First-principles data

Task: estimate the DFT-r2SCAN result for Mn2Fe5Co (R3m, no. 160).
Answer: bulk modulus B0 312 GPa

Q: What does MS1 give for the Hf_{In} defect (site 1 of 2) in In2GaAl3P6 (P3m1, no. 156) (1/6 substitution) (remark: doubtful: the moment doesn't fit the electron count, so bands are partly filled on this k-mesh)?
A: The calculated maximum gap around the Fermi energy is 1.135 eV and the calculated E_LUMO − E_HOMO is 0.000 eV.

Q: What does DFT-HSE06 give for the neutral V_{In} defect (site 2 of 4) in In4Al2P5As (Cm, no. 8) (48-atom supercell)?
A: The mean outward relaxation of the nearest neighbours around the defect is 0.005 Å and the largest displacement of a host atom is 0.408 Å.

Task: estimate the DFT-r2SCAN result for the (10-11) surface of LaYO3 (P6/mmm) (16.2 Å film).
Answer: ionization energy 4.1 eV

Task: estimate the DFT-PBEsol result for the Na_{Ca} defect (5-fold site) in Ca4Au2Ge (R-3m, no. 166) (6.25% Na substitution).
Answer: D(E) averaged from about 0.4 eV below to about 0.4 eV above EF 0.369 states/eV per atom

Task: estimate the DFT-PBEsol result for the neutral Cr_{i} defect in TlCrOsO6 (P312, no. 149) (27-atom cell, μi = μi(pure element)).
Answer: defect formation enthalpy ΔHf -2.5 eV

Q: What does PET-OMat-S+D3(BJ) (machine-learned potential) give for the La_{Y} defect (site 2 of 3) in Y3Sc2InN6 (Cm, no. 8) (1/6 substitution)?
A: The energy of substitution is 1.5 eV.

Task: estimate the PBEsol+DMFT result for the Sb_{Cr} defect in CrAl3 (I4/mmm, no. 139) (1/8 substitution).
Answer: largest persistent d-electron local moment in the paramagnet 2.144 μB and maximum short-time (τ = 0) d-shell moment 2.784 μB

Q: What does DFT-HSE06 give for Ge substituting for In in a sheet of InS (1 in 18)?
A: The ionization energy is 4.7 eV.

Task: estimate the DFT-r2SCAN result for Mn substituting for V in a sheet of VTe4 (1 in 4) (remark: doubtful: the moment doesn't fit the electron count, so bands are partly filled on this k-mesh).
Answer: total magnetization of the cell 7.393 μB and maximum site-projected spin moment 4.311 μB

Q: What does RS-DDH give for the Re_{Mg} defect in chalcopyrite MgSiAs2 (1/16 substitution)?
A: The total magnetization of the cell is 1 μB and the maximum site-projected spin moment is 0.529 μB.

Task: estimate the PBEsol+SOC result for the GdPt2In(10-10) surface (P63/mmc, no. 194) (7.9-Å-thick slab).
Answer: magnetization M 1.8 μ_B/atom

Task: estimate the DFT-HSE06 result for InGa3Al2As6 (P1).
Answer: calculated maximum gap around the Fermi energy 1.250 eV and calculated E_LUMO − E_HOMO 1.250 eV

Task: estimate the DFT-HSE06 result for Cs2GeF2Br4 (I4/mmm).
Answer: calculated density 3.782 g cm⁻³, mean nearest-neighbour distance 2.541 Å, length of lattice vector a 7.607 Å, c-axis lattice parameter 10.56 Å and mean nearest-neighbour (NN) separation for bromine 2.483 Å

Task: estimate the DFT (LDA) result for the Ag2GeTe3(1 0 0) surface (Imm2, no. 44) (8.9-Å-thick slab) (remark: doubtful: it includes the strain energy of another functional's geometry).
Answer: surface energy σ 0.4 J m⁻²

Q: What does DFT-r2SCAN give for a (110) thin film of BaSrIn (≈14 Å thick, Ba → Ca substitution at the outermost Ba sites)?
A: The work function is 2.9 eV.